crystal, system, theory, remark, result
low-density amorphous structure of InGaZnO4 at 4.75 grams per cubic centimetre, "Zn atom (bonded to 3 O at 1.81 to 2.01 Å), pristine structure from quench run 8", LAK on r²SCAN geometries, "such values missed their lab check; a learned potential made the glass; the sign means little, as η is near 1", quadrupole coupling C_Q of ⁶⁷Zn -45.9 MHz
inward hopping of F at the Si termination of TaSi2(10-12), "1.0 fluorine atoms nm⁻², surface to subsurface (depth ≤ 2.15 Å), most stable site in each region", RPBE + harmonic transition-state theory on rescaled rev-vdW-DF2 geometries and vibrations, not checked against measurements, log10 of the rate constant in s⁻¹ (200 °C) -26.2; log10 of the rate constant in s⁻¹ (300 °C) -19.5; log10 of the rate constant in s⁻¹ (400 °C) -14.8
ion-pair production in the gas phase (e + WCl(NH2) → WCl⁺ + NH2⁻ + e), -, PBE0-D3(BJ)//ωB97X-D3(BJ), not checked against measurements; a ground state's spin is unsure, thermochemical threshold energy at 0 K 11.55 eV
hexagonal GaN, "diffusion of Ga-site Fe via Ga vacancies, path: the lowest for long-range travel within one plane, charge -3", r2SCAN, a rival form or path lies close; not checked against measurements, migration volume (positive if pressure raises the barrier) -2.8 Å³